| Formula | Symmetry | Case | Functional | Remark | Result |
|---|---|---|---|---|---|
| ferroelectric o-phase (Pca21) ZrO$_2$ (111) layer between two grounded Ru (0001) contacts | - | 6 cation planes thick, hcp Ru strained to fit the film, abrupt single-domain model, polarization counted from cubic fluorite, polarized from bottom to top, with one O vacancy just under cation plane 3 from the bottom (by its place in the cubic fluorite), on a site that is fourfold in the bulk, one per 46 Å², neutral cell | spin-polarized r2SCAN+rVV10 on geometries relaxed without spin | not checked against measurements | uncorrected vacancy formation energy referenced to O$_2$ at 0 K 6.37 eV |
| cobalt monosilicide | P2$_1$3 | V_Co–B complex | PBEsol on rescaled r2SCAN geometries | not checked against measurements | log₁₀ c$_v$ for 50% B trapping at 100 °C (c$_v$ in vacancies per host atom) -9.3; log₁₀ c$_v$ for 50% B trapping at 400 °C (c$_v$ in vacancies per host atom) -5.8; log₁₀ c$_v$ for 50% B trapping at 800 °C (c$_v$ in vacancies per host atom) -4.1 |
| α-cristobalite SiO$_2$(101) surface with 4.9 Si-CH$_3$ groups per nm² | - | O atom (in O4Ru; bonded to Ru, and to Si of the surface) of reacted RuO4 (turned into CH3O4Ru (with CH3 from the slab, on Si)), surface concentration Γ = 0.61 nm⁻² | PBEsol ΔSCF on r2SCAN+rVV10 geometries | not checked against measurements; other products may be lower | O 1s XPS chemical shift referenced to the O atom bonded to Ru in the free RuO$_4$ molecule -2.83 eV |
| Li_W in a-Ru$_{46}$W$_{28}$N$_{26}$ | - | avg. over sites | DFT-r2SCAN | not checked against measurements; a learned potential made the glass; only 2 sites gave a value | substitutional formation energy referenced to bulk Li and bulk W 0.22 eV |